zinc-blende AlP (F-43m), F on P's site, neutral, F relaxed off the site, like an interstitial beside a vacancy, 1e20 defects/cm³
functional: PBEsol (partly with r2SCAN force constants) + T-matrix and Boltzmann transport
remark: the same calculation in r2SCAN missed its lab check
reduction in lattice thermal conductivity at 300 K: 58 %
additional thermal resistivity at 300 K: 17 m K/kW

a-InGaZnO (In:Ga:Zn = 5:1:6), Zn atom (bonded to 4 O; 3.50 Å from the defect) at an O vacancy (charge 0; the missing O was bonded to 2 In and 2 Zn; nearest metals Zn at 2.1 Å, In at 2.3 Å, Zn at 2.3 Å, In at 2.5 Å and Zn at 2.9 Å)
functional: DFT-r2SCAN
remark: not checked against measurements; a learned potential made the glass; it may ionize in a larger cell; with the core hole its sign may differ
initial-state ΔBE(Zn 1s) vs. the Zn mean in the defect-free film: 0.19 eV
initial-state Zn 1s core-level binding energy shift relative to the same atom in the defect-free structure: 0.27 eV

gas-phase reaction NH3 + cyclo[OSiH2OSiH2] → NH2SiH2OSiH2OH, second reactant: a molecular model of a siloxane ring of two Si; surface modeled: silica
functional: transition-state theory with Eckart tunneling on r2SCAN-D4//ωB97X-D3(BJ)
remark: not checked against measurements
log10 k at 100 °C (high-pressure limit, k in cm³ molecule⁻¹ s⁻¹): -17.7
log10 k at 200 °C (high-pressure limit, k in cm³ molecule⁻¹ s⁻¹): -16.7
log10 k at 300 °C (high-pressure limit, k in cm³ molecule⁻¹ s⁻¹): -16.0
log10 k at 400 °C (high-pressure limit, k in cm³ molecule⁻¹ s⁻¹): -15.5

decomposition of surface-bound Mo(OH)Cl4 to surface-bound MoCl4 and OH on silicon-terminated tetragonal MoSi2(112)
functional: harmonic transition-state theory on optB88-vdW//rev-vdW-DF2
remark: the same calculation in rev-vdW-DF2 missed its lab check on barriers; no saddle was found on the path; further bonds break past the saddle
base-10 logarithm of the per-site reverse rate constant in s⁻¹ at 300 °C and unit coverages: 9.1

180° domain wall parallel to (21-30) in CuBr (wurtzite, P6_3mc), IDB*, kink density 1 per 2.5 cells, wall displacement via kink migration, ε_xx = ε_yy = +3% with z along the polar axis
functional: DFT-PBEsol
remark: not checked against measurements
domain wall energy: 15.7 mJ/m²
domain-wall motion barrier per unit wall area: 32.2 mJ/m²
change in polarization across the domain wall: 54.2 μC cm⁻²

SiMe3(NHSiMe3) adsorbed on amorphous InGaZnO4 with 6.9 OH per nm², not dissociated, surface concentration 0.86E14 cm-2
functional: RPBE-D3//r2SCAN+rVV10
remark: not checked against measurements; one small patch, and a learned potential made the glass; the surface is metastable, as it has a lower form
ΔE_ads (negative means binding): -1.27 eV

α-cristobalite SiO2(101) with 4.9 F per nm², etch step (*O)SiF3 + CF2(g) → SiF3-CF2-*O (CF2 inserting into the Si-O back bond; once the site has reacted with 2 HF), 1.63 nm² cell
functional: transition-state theory on RPBE//r2SCAN+rVV10
remark: r2SCAN+rVV10 missed its lab check on barriers
log10 of the reaction rate per free site in s⁻¹ from the gas phase at 1 Torr and 25 °C: -17.5
log10 of the reaction rate per free site in s⁻¹ from the gas phase at 1 Torr and 250 °C: -9.9
log10 of the reaction rate per free site in s⁻¹ from the gas phase at 1 Torr and 600 °C: -5.6

rutile-phase TiO2, C2/m film in (111) orientation, strained toward IrO2 by 25% of the lattice mismatch, ideal rutile axes labeled so that a ≤ b, one domain, fixed lattice vectors, T = 0 K
functional: DFT (LDA)
remark: the same calculation in r2SCAN+rVV10 missed its lab check; undoped rutile TiO2 comes out much too soft
smallest principal component of the static permittivity tensor: 141
intermediate principal component of the diagonalized static dielectric tensor: 289
static dielectric constant ε_s (largest principal component): 414